Simulation summary

According to HSE06 (partly with r2SCAN force constants) + T-matrix, a substitutional fluorine impurity at the carbon site (F_C) in 4H-carborundum (4H phase, off-center F_C(h) in the +1 charge state) (remark: not checked against measurements; the defect's scattering is probably a little low; a charged defect's resonance can depend on the cell's size; from a small supercell, whose images affect the defect strongly) has a lowest phonon resonance frequency (sharp or broad resonance) in the scattering phase shifts of 4.0 THz.